Simulation summary

When an ultrathin sheet of PtSSe in C2/m, No. 12 (thickness 1 layer) is calculated with HSE06+D3, the theoretical electronic band gap is 2.17 eV.
When a (100) slab of SnPd₂BaSb in P4/nmm, No. 129 (4.7 Å thick film) is calculated with HSE06, the theoretical electronic band gap is 0.00 eV.